Calculated properties

[OFR2] TaV2Ga [P4/mmm], Sn substituting for Ga, 25% Sn: density of electronic states g(E) within roughly 0.4 eV on either side of the Fermi level = 0.873 states/eV per atom
[AM05] Mg14NbCu [P-6m2], neutral Mg vacancy (next to 10 Mg and 2 Nb), 48-atom cell: density of electronic states g(E) within roughly 0.4 eV on either side of the Fermi level = 0.493 states/eV per atom